Computed values

Within HSE06 without dispersion (on r²SCAN+rVV10's structures), Mg2Hg2Te3I2 in No. 119 (scheme: MBD-FI, parts: layers) is found to have an exfoliation energy (HSE06, no vdW correction) of -1.2 meV Å⁻².